First-principles data

formula; space group; system; method; remark; result
Zr6RuSi2; P-62m; -; r2SCAN; -; "density ρ 6.60 g/cc; energy above the convex hull of competing phases 113 meV/atom; energy of cohesion 6.12 eV atom⁻¹; N(EF) 1.11 per eV per atom"
BaC3F; P-3m1; -; r2SCAN; -; "minimum plasma frequency over polarization directions 1.16 eV; second-highest principal plasma energy divided by the highest 1; flat-surface solar absorptance 45 %; visible light transmittance of a film 200 nm thick 1 %; plasmonic quality factor −ε1/ε2 at 555 nm 1.71; R(555 nm) 53 %"
Mo5GdO8; P21/c, No. 14; -; r²SCAN+U; -; incompressibility 114 GPa
Li2Ag3; I4/mmm; -; r2SCAN; -; average volume per atom 15.9 Å^3/atom
LiSi3B6; Cmce, No. 64; -; r2SCAN; -; total magnetic moment per atom 0.00 μB/atom
SnZnSbP; Cc, No. 9; -; r²SCAN+rVV10; -; "shear modulus 34 GPa; Young's modulus 87 GPa"
SnBe2As6; C2/m, No. 12; -; r2SCAN; -; average volume per atom 22.2 Å^3/atom
Nb2MgO4; Pbcn, No. 60; -; r2SCAN; -; incompressibility 171 GPa
SnAlSr; P-6m2, No. 187; -; r2SCAN; -; formation energy from the elements -0.51 eV atom⁻¹
Te8S; C2; -; r2SCAN; -; formation energy from the elements 0.01 eV atom⁻¹
BOF; Pbca, No. 61; -; r2SCAN; -; total magnetic moment per atom 0.00 μB/atom
ordered Hf0.75Ti0.25; P-6m2, No. 187; -; r2SCAN; -; average volume per atom 21.2 Å^3/atom
Cs2RbBaBi4O12; P4/mmm; -; r²SCAN+rVV10; -; incompressibility 115 GPa
NiMg3O4; Pm-3m, No. 221; temperature: 300, grain: 20; Boltzmann equation in r²SCAN+U; without scattering by spins; "average lattice thermal conductivity at 300 K from the Boltzmann transport equation with r2SCAN+U 38.87 W/mK; r2SCAN+U BTE phonon thermal conductivity κph in the direction of poorest heat conduction at 300 K 38.87 W/mK; ratio of maximum to minimum directional lattice thermal conductivity at 300 K from the Boltzmann transport equation with r2SCAN+U 1.00; mean phonon thermal conductivity κph at 300 K and 20 nm grain size calculated using r2SCAN with a Hubbard U correction 10.0 W/mK"
LiV2O4; Fd-3m; -; r2SCAN; -; "shear modulus 68 GPa; Young's modulus 179 GPa"
Ti5ZrC3; C2/m, No. 12; -; r2SCAN; -; "density ρ 4.88 g/cc; energy above the convex hull of competing phases 71 meV/atom; energy of cohesion 6.45 eV atom⁻¹; N(EF) 0.60 per eV per atom"
RaBeSiS4; I222; -; HSE06; -; theoretical band gap Eg 4.41 eV
SnBaO2; P21/c, No. 14; -; HSE06; -; "p-type Fermi surface complexity factor calculated with the HSE06 hybrid functional 2.8; hole mass mh along the lowest-mass direction with the HSE06 hybrid functional 0.50 m_e; maximum effective mass of holes over all directions with the HSE06 hybrid functional 4.64 m_e; HSE06 minimum direct VB1–VB2 splitting near the VBM 0.00 eV; assured p-type complexity factor at the HSE06 level 2.8; assured hole density-of-states effective mass (HSE06) 1.66 m_e"
Lu2CdO4; Fd-3m; (310) surface; r2SCAN; -; γ_surf 1.44 J m⁻²
TiMg2S4; Cmmm, No. 65; -; rev-vdW-DF2; -; average volume per atom 19.2 Å^3/atom
Ga2Cd3As2Se2S; Cm, No. 8; -; DD-r²SCANH with spin-orbit coupling; -; theoretical band gap Eg 1.39 eV
Ti4Cu3Li2Na3O12; P-1, No. 2; -; r²SCAN+U; -; "optical dielectric constant 4.95; minimum optical phonon frequency at q = 0 72 1/cm; highest phonon frequency at Γ with the non-analytical term correction 774 1/cm; frequency of the softest polar mode 141 1/cm; static birefringence 2.45"
Ni3CaO5; P21/m, No. 11; -; r2SCAN; -; "maximum magnetic moment on an individual atom 1.23 μB; net magnetization 0.00 T; Fermi-level spin polarization magnitude 0.00 %; energy of the lowest non-ferromagnetic order relative to the ferromagnetic state -20 meV per magnetic atom"
AuPd8Ge2; C2/m, No. 12; -; isotropic Eliashberg theory in r²SCAN; -; superconducting Tc within the isotropic approximation to Eliashberg theory 0.0 K
TaWC2; P4/mmm; -; r2SCAN; -; total magnetic moment per atom 0.00 μB/atom
Nb3YO6; P6322, No. 182; -; r2SCAN; -; energy above the convex hull of competing phases 22 meV/atom
Al2Ge2S7; Imm2, No. 44; -; r²SCAN+rVV10; -; incompressibility 35 GPa
CaV3O8; P21/m; -; r²SCAN+U; -; theoretical band gap Eg 0.89 eV
Al2CaSb2; R-3m, No. 166; -; HSE06; -; theoretical minimum vertical gap between the valence and conduction bands 1.27 eV
Pb2Tb2Ca4CO; P4/mmm, No. 123; -; Meep, on r²SCAN; -; "polarization extinction ratio (PER) of the wire grid at 365 nm 33.2 dB; wire grid polarizer transmission (365 nm) 64 %"
Hf2CuS4; Fd-3m, No. 227; -; r2SCAN; -; average volume per atom 19.6 Å^3/atom
ZnN2O2F4; P21/c, No. 14; -; HSE06; -; theoretical band gap Eg 3.46 eV